Calculated properties

compound; symmetry; case; method; remark; isotropic ²⁹Si hyperfine coupling a [MHz]; axial ²⁹Si hyperfine coupling b (A∥ = a + 2b) [MHz]
diamond cubic Si; Fd-3m; Al on Si's site next to interstitial C, charge 0, spin 1/2, about C2v symmetry, nucleus: Si with 4 Si at 2.35 to 2.36 Å, 8.95 Å from the atom with the most spin, mean of 4 alike; DD-PBE0 on HSE06 geometries; "rough, as it's sensitive to the k-mesh; the isotropic part lacks core polarization"; -5.13; -0.23
4H-SiC; -; H_i–O_C center, 4H polytype, charge 0, spin 1/2, on the quasi-cubic site of C, about C1 symmetry, nucleus: Si with 1 H at 1.74 Å and 3 C at 1.86 to 1.89 Å, with the most spin; r2SCAN on HSE06 geometries; "this charge is never the stable one; the isotropic part lacks core polarization"; -461; -48.0
beta-Si3N4; #176; C_Si–Al_Si center, charge 0, spin 1/2, about C1 symmetry, nucleus: Si with 4 N at 1.71 to 1.75 Å, 3.32 Å from the atom with the most spin; HSE06; the isotropic part lacks core polarization; 5.97; -0.64
α-quartz SiO2; P3221; vacancy of Si, charge -3, spin 1/2, about C1 symmetry, nucleus: Si with 4 O at 1.61 to 1.64 Å, 1.61 Å from the atom with the most spin; r2SCAN on HSE06 geometries; "HSE06, which gave the structure, may spread the hole too far; the isotropic part lacks core polarization"; 36.7; -1.74
sinoite (Si2N2O); -; H_i–C_N center, charge -1, spin 1/2, about C1 symmetry, nucleus: Si with 1 O at 1.64 Å, 2 N at 1.73 to 1.74 Å and 1 C at 1.77 Å, 2.21 Å from the atom with the most spin; HSE06; "this charge is never the stable one; the isotropic part lacks core polarization"; -8.76; -2.24